Simulation summary

Task: estimate the HSE06-D3(BJ)//r2SCAN+rVV10 result for the etch step (*Si)(*SiH)SiF2 + HF(g) + H2O(g) → (*Si)SiF3 + *SiH2 + H2O(g) (HF breaking the Si-Si chain bond, with H2O as the proton's relay; once the site has reacted with 1 HF) on H-terminated Si(110) (one H per surface Si atom) (A_cell = 1.25 nm²) (remark: its k-points omit Γ, so the gap may be too wide).
Answer: lowest unoccupied level of the slab (after the step, with any gaseous product gone, relative to vacuum) -3.46 eV